Simulation summary

crystal, symmetry, case, theory, surface energy σ [J/m²]
RuIr6(100), #12, 12.7 Å film, MACE-MPA-0 (machine-learned potential), 3.1